Computed values

r²SCAN run on Co2HfSi2 in I4/mmm, #139, +1% uniaxial deformation along [110] finished: ⟨ε_⊥⟩ = -0.220 %
r²SCAN run on Ru8Si in I4/mmm, -1.2% uniaxial strain along [110] finished: ⟨ε_⊥⟩ = 0.403 %
r²SCAN run on CaPt2Au4 in I4/mmm, #139, -2.4% uniaxial deformation along [110] finished: ⟨ε_⊥⟩ = 0.804 %
HSE06 run on InGa3Al4N8 in P3m1, +2.25% uniaxial strain along [0001] finished: ⟨ε_⊥⟩ = -0.435 %